Computed values

At the HSE06 on r2SCAN geometries level, an O atom (bonded to 1 In and 2 Ga; 3.41 Å from the defect) at an O vacancy holding two H (charge +2; as one H on metal and a hydroxyl; the missing O was bonded to 3 In; nearest metals In at 1.8 Å, In at 2.3 Å, In at 2.3 Å, In at 3.2 Å and In at 3.6 Å) in amorphous InGaZnO_x (In/Ga/Zn molar ratio 10/1/1) (remark: such values missed their lab check; a learned potential made the glass) shows a C_Q (e²qQ/h) of ¹⁷O of 5.68 MHz.
At the ωB97X-D3(BJ) level, gaseous Si(OH)2(OEt)⁻ (singlet, anion of: ethoxodihydroxosilicon) shows a Hirshfeld charge of the silicon atom of -0.03 e, a Hirshfeld partial charge of each hydroxide ligand of -0.28 e and a Hirshfeld partial charge of the ethoxo group of -0.39 e.
At the r2SCAN-D4//ωB97X-D3(BJ) level, the gas-phase reaction Si(OCH3)3(CH2CH2CH3) + SiH(OSiH3)3 → SiH(OCH3)2(CH2CH2CH3) + Si(OCH3)(OSiH3)3 (second reactant: a molecular model of a hydride; surface modeled: silica) (remark: not checked against measurements) shows a ΔH‡(298 K) relative to separated reactants on the singlet surface of 69.6 kJ mol⁻¹.
According to DFT (PBEsol), interstitial Br in α-Al2O3 [R-3c] (in the lowest form on its migration path) (remark: a rival form or path lies close; not checked against measurements) has a relaxation volume at charge +1, Fermi level at the top of the valence band of 25.7 Å³ and a trace of the relaxation volume tensor for q = +1, E_F at the CBM of 33.9 Å³.
According to rev-vdW-DF2//r2SCAN+rVV10, the etch step (*Si)2(*SiF)GeF + HF(g) → (*Si)(*SiF)GeF2 + *SiH (HF breaking the Ge-Si back bond; Ge in place of the reacting Si atom) on dimer-reconstructed Si(100)-(2×1) surface with each dimer atom capped by one F (1.18 nm^2 surface supercell) (remark: not checked against measurements) has a pre-reaction adsorption energy, negative for a bound state of -0.50 eV and a product energy with respect to the separated reactants of 0.11 eV.
At the DFT (LDA) level, (Mg, Ta)-codoped w-AlN with Mg on 16.7% and Ta on 8.33% of cation sites ((0001) film, +1% biaxial strain, one Al36Mg8Ta4N48 SQS) (remark: the same calculation in HSE06 missed its lab check) shows a theoretical band gap E_g (counting any defect levels) of 2.08 eV.
According to PBE0-D3(BJ)//ωB97X-D3(BJ), the gas-phase ion-pair formation e⁻ + SiEt2 → SiEt⁺ + C2H5⁻ + e⁻ (remark: not checked against measurements) has a minimum energy thermochemically required for the reaction at 0 K of 10.05 eV.
According to PBE0-D3(BJ)//ωB97X-D3(BJ), the gas-phase dissociative electron attachment e⁻ + SiBr(NMe2) → Si(NMe2) + Br⁻ (remark: not checked against measurements) has a minimum energy thermochemically required for the reaction at 0 K of 0.53 eV.
According to harmonic transition-state theory on optB88-vdW//rev-vdW-DF2, the surface reaction HI* + O* → OH* + I* on the Al/Co-terminated CoAl(110) surface (remark: the same calculation in rev-vdW-DF2 missed its lab check on barriers; no saddle was found on the path) has a base-10 logarithm of the per-site forward rate constant in s⁻¹ at 200 °C and unit coverages of 12.4, a base-10 logarithm of the per-site forward rate constant in s⁻¹ at 300 °C and unit coverages of 12.7, a base-10 logarithm of the per-site forward rate constant in s⁻¹ at 400 °C and unit coverages of 12.9 and a log10(k_rev/s⁻¹) at 300 °C, per site at unit coverages of 0.9.
According to transition-state theory on r2SCAN+rVV10 (no better than guessing on published processes), the initial uptake of WCl5 after the inhibitor butanethiol (100 Pa; a full layer wherever it stays) on bare TiN(100) versus amorphous SiO2 with 4.1 OH per nm² (precursor at 10 Pa) (remark: this method missed its lab check on sticking probabilities; first steps on ideal surfaces, not a film's selectivity; one patch of a glass that a learned potential made; the limits are for a further step that takes 1 s or no time; the slab has a lower form; this approach missed its lab check on selectivity; uptake on TiN(100) is rough) has a lower end of the estimated range of log10 of the TiN(100) versus SiO2 uptake-rate ratio at 250 °C of -27.2, a lower end of the estimated range of log10 of the TiN(100) versus SiO2 uptake-rate ratio at 400 °C of -24.8, a lower end of the estimated range of log10 of the TiN(100) versus SiO2 uptake-rate ratio at 550 °C of -23.0, an upper-bound log10 uptake-rate ratio TiN(100)/SiO2 at 250 °C of -25.1, an upper-bound log10 uptake-rate ratio TiN(100)/SiO2 at 400 °C of -20.1 and an upper-bound log10 uptake-rate ratio TiN(100)/SiO2 at 550 °C of -16.6.
At the hybrid DFT (HSE06) level, interstitial Ti in Cu2O [Pn-3m] (remark: a lower state may be missing; spin-orbit coupling matters here, and is left out; less sure for a partly filled d or f shell; this method missed its lab check) shows a (3+/2+) level relative to the valence band maximum of 0.70 eV and a (3+/2+) level's depth below the conduction band minimum of 1.33 eV.
At the RPBE//rev-vdW-DF2 level, Rh(CH2CHCH)/Rh(111) (remark: the same calculation in rev-vdW-DF2 missed its lab check) shows a formation energy (reference species: Rh(s), CH4(g), H2(g)) of 4.43 eV.
According to hybrid DFT (HSE06), Bi_In in cubic indium oxide (on In bonded to 6 O at 2.19 Å on average, magnetization 1 μB per cell at charge +1 and 0 μB per cell at charge 0) (remark: such values missed their lab check) has a lattice relaxation energy in charge state +1, starting from the relaxed structure of charge state 0 of 0.76 eV, a Huang–Rhys factor S for relaxation in charge state +1 from the geometry of charge state 0 of 14, an effective phonon energy ħΩ in charge state +1, along the +1/0 configuration coordinate of 48 meV, a lattice relaxation energy in charge state 0, starting from the relaxed structure of charge state +1 of 0.73 eV, a Huang–Rhys factor S for relaxation in charge state 0 from the geometry of charge state +1 of 14 and an effective phonon energy ħΩ in charge state 0, along the +1/0 configuration coordinate of 48 meV.
At the harmonic transition-state theory on rev-vdW-DF2 level, the reaction Ru(Me-amd)2(CO)* → Ru(Me-amd)2* + CO* on Al-terminated RuAl(100) (Me-amd: N,N'-dimethylacetamidinate) (remark: this method missed its lab check on barriers) shows a lg(k_fwd/s⁻¹) at 200 °C of -5.0, a lg(k_fwd/s⁻¹) at 300 °C of -1.8, a lg(k_fwd/s⁻¹) at 400 °C of 0.5 and a log10(k_rev/s⁻¹) at 300 °C, per site at unit coverages of 10.3.
At the DFT (PBEsol) level, tetragonal (P42/nmc) HfO2 with Al on 6.25% of the cation sites and Ta on 6.25% of the cation sites (clamped to the polar phase's (001) plane at -2% biaxial strain, in its own lowest orientation, one quasi-random Hf28Al2Ta2O64 cell) (remark: the same calculation in r2SCAN+rVV10 missed its lab check; the tetragonal cell is distorted, and is tetragonal only on average) shows a mean static dielectric constant at fixed strain of 24.1, a static relative permittivity perpendicular to the film (constant strain, fourfold axis normal to the film) of 18.0, a smallest principal component of the clamped static dielectric tensor of 18.0, an intermediate principal value of the clamped static dielectric tensor of 23.5 and a highest principal component of the static clamped-strain permittivity of 30.9.
At the a collision-limit estimate on PBE0-D3(BJ) with Lindemann falloff level, the gas-phase reaction MoOF2 → MoOF + F (remark: not checked against measurements) shows a log10 of the upper limit to the rate constant in s⁻¹ at 300 °C in 100 Pa of N2 of -34.2.